Calculated properties

Task: estimate the r²SCAN+U result for Ra$_2$YCr$_3$O$_8$ (radium yttrium chromium oxide) (P4/mmm, #123).
Answer: electric field gradient V$_{zz}$ at Ra 18.1 ×10²¹ V/m², EFG asymmetry parameter η at the Ra site 0.00, electric field gradient V$_{zz}$ at Y -0.04 ×10²¹ V/m² and EFG asymmetry parameter η at the Y site 0.00